Calculated properties

With HSE06 ΔSCF, we obtain for an O atom (bonded to 2 Si at 1.62 to 1.67 Å with an angle of 119°; 3.1 Å from the defect's centre; 0.4 Å into the amorphous SiO2 from the interface) at a Ge dangling bond (backed by two Si and one Ge) (charge 0; spin moment 1 μB; 1.4 Å into the Si0.25Ge0.75 from the interface) in a stack of SiO2/Si0.25Ge0.75(001) stack (unstrained substrate) (remark: atoms' shifts narrowly missed their lab check; one small model of the interface; the alloy is an ordered stand-in; the mean of any spin-split line) a XPS binding-energy shift of O 1s from the same atom's defect-free value of -0.04 eV.

Calculations on Li on Ga's site next to Sn on Ga's site in β-Ga2O3 (C2/m) (charge -1, on the Ga site with 6 O at 1.94 to 2.07 Å, atom: Li with 6 O at 1.98 to 2.32 Å, part of the defect) with PBEsol ΔSCF on r2SCAN geometries (remark: such values missed their lab check, which had only other elements) yield a Li 1s core-level shift with respect to Li_Ga in the -2 charge state of 0.41 eV.

With PBEsol, we obtain for diffusion of the pair of substitutional B and a vacancy on Si sites along the (211) twin boundary in C11b MoSi2 (remark: not checked against measurements; may depend on the cell's width) an energy barrier to migration along [1-20] of 1.74 eV, an energy barrier to migration along [21-5] of 1.74 eV and a lowest-direction migration energy relative to bulk of 1.12 eV.

With BEEF-vdW on rev-vdW-DF2 geometries, we obtain for an ordered monolayer of the amine C4H11N (R-NH2 → RNH2*, R = butyl) on bare tetragonal W2N(001), of the β-Mo2N type (5.46 molecules per nm², 1 per cell) (remark: this kind of calculation missed its lab check; such changes were mostly too negative; its size may be too small, as electrons can leak through the layer) a work function shift relative to the uncoated surface of -2.22 eV.